{"formula": "Cu2O", "sg": "Pn-3m", "case": "interstitial H next to interstitial H, charge 0, atom: Cu with 2 O at 1.84 to 1.85 Å, 3.2 Å from the defect", "xc": "r²SCAN", "ground-state partial charge on copper from Bader analysis [e]": 0.58, "shift in the QTAIM atomic charge of Cu from its value in the defect-free crystal [e]": 0.03}
{"formula": "pristine copper (111) substrate", "case": "surface Cu atom (bonded to 9 Cu, and to Si of the adsorbate; level with the adsorbate-free surface's top heavy atom) beside reacted SiCl4 (split into Cl3Si (on Cu) and Cl (on Cu)), coverage 1.14 × 10¹⁴ cm⁻²", "xc": "r²SCAN on r²SCAN+rVV10 geometries", "remark": "other products may be lower", "Bader effective charge of copper in the ground state [e]": -0.21, "Bader charge of Cu with the core hole (hole charge included) [e]": 0.33}